Computed values

the reaction NCCN* → 2 CN* on Ru(10-15)
functional: harmonic transition-state theory on rev-vdW-DF2
remark: this method missed its lab check on barriers
log10 k<sub>f</sub>(200 °C) in s⁻¹: 11.7
log10 k<sub>f</sub>(300 °C) in s⁻¹: 12.0
log10 k<sub>f</sub>(400 °C) in s⁻¹: 12.3
log10 of the backward rate constant in site⁻¹ s⁻¹ at 300 °C and unit coverages: -5.6

reaction Rh(Cp)* + O* → Rh* + cyclo[CH(O)CHCHCHCH]* on Rh(111)
functional: harmonic transition-state theory on optB88-vdW//rev-vdW-DF2
remark: the same calculation in rev-vdW-DF2 missed its lab check on barriers; the saddle is only one stage's, and another may be higher; DFT didn't follow the whole path
log10 of the forward reaction rate per site in s⁻¹ at unit coverages and 200 °C: -11.0
log10 of the forward reaction rate per site in s⁻¹ at unit coverages and 300 °C: -7.0
log10 of the forward reaction rate per site in s⁻¹ at unit coverages and 400 °C: -4.2
log10 of the backward rate constant in site⁻¹ s⁻¹ at 300 °C and unit coverages: 3.9

the reaction MoBr4* + BH2* → MoBr3* + BH2Br* on Mo(110)
functional: harmonic transition-state theory on r²SCAN+rVV10//rev-vdW-DF2
remark: the same calculation in rev-vdW-DF2 missed its lab check on barriers; only an estimate, as no saddle converged; a reactant or product has no intact minimum; further bonds break past the saddle
log10 of the forward reaction rate per site in s⁻¹ at unit coverages and 200 °C: 3.0
log10 of the forward reaction rate per site in s⁻¹ at unit coverages and 300 °C: 4.5
log10 of the forward reaction rate per site in s⁻¹ at unit coverages and 400 °C: 5.6